Simulation summary

MnFeIn4O8 (F-43m) by AM05 (remark: not the ground state; doubtful) => electronic density of states near the Fermi level (within about 0.4 eV) 0.243 states/eV per atom, spin polarisation near the Fermi level -90.25 %
Fe2AlO4 spinel (Fd-3m) by GGA-PBEsol (remark: doubtful) => electronic density of states near the Fermi level (within about 0.4 eV) 0.399 states/eV per atom, spin polarisation near the Fermi level -80.05 %
Nb7Co6 (R-3m), +0.5% strain applied along the [0001] axis by MS2 => electronic density of states near the Fermi level (within about 0.4 eV) 0.962 states/eV per atom
WTiV2O8 (Cmmm) by r2SCAN meta-GGA => electronic density of states near the Fermi level (within about 0.4 eV) 0.349 states/eV per atom, spin polarisation near the Fermi level 74.30 %, maximum spin magnetic moment on a single atom 1.495 μB
TiRu3O8 (Immm), -0.8% isotropic strain within the (001) plane by revPBE => electronic density of states near the Fermi level (within about 0.4 eV) 0.641 states/eV per atom
PtCu5Al6 (Pmmm) by GGA-PBEsol => electronic density of states near the Fermi level (within about 0.4 eV) 0.232 states/eV per atom
Ta2Nb4C3N3 (P3m1) by r2SCAN meta-GGA => electronic density of states near the Fermi level (within about 0.4 eV) 0.375 states/eV per atom
MnCd3O4 (P4/mmm) by WC => electronic density of states near the Fermi level (within about 0.4 eV) 0.069 states/eV per atom, maximum spin magnetic moment on a single atom 4.472 μB
WSn3Te8 (P-6m2) by rVV10 => electronic density of states near the Fermi level (within about 0.4 eV) 0.590 states/eV per atom
TiTaAl4 (Imma) by GGA-PBE => electronic density of states near the Fermi level (within about 0.4 eV) 0.464 states/eV per atom
Ta3Nb4N7 (I4/mmm), ordered I4/mmm structure with 38% unlike-atom pairs by WC => electronic density of states near the Fermi level (within about 0.4 eV) 0.461 states/eV per atom
NbTi2Mo3N6 (P3m1) by GGA-PBE => electronic density of states near the Fermi level (within about 0.4 eV) 0.535 states/eV per atom
W4Se3Te5 (Pm), +1% biaxial strain in the (001) plane by optB88-vdW => electronic density of states near the Fermi level (within about 0.4 eV) 0.272 states/eV per atom, strain-induced change in total energy 2.822 meV per atom, mean biaxial stress (tension positive) 1.689 GPa
In5GaSb6 (C2/m), strained +3.6% in shear between [010] and [001] by PBEsol+D3 => electronic density of states near the Fermi level (within about 0.4 eV) 0.539 states/eV per atom
SnWSe5 (Pmn21), at p = 2.5 GPa by r2SCAN+rVV10 => electronic density of states near the Fermi level (within about 0.4 eV) 0.497 states/eV per atom
TiW2AlCo8 (P3m1) by GGA-PBEsol => electronic density of states near the Fermi level (within about 0.4 eV) 1.356 states/eV per atom, spin polarisation near the Fermi level -5.22 %, maximum spin magnetic moment on a single atom 0.698 μB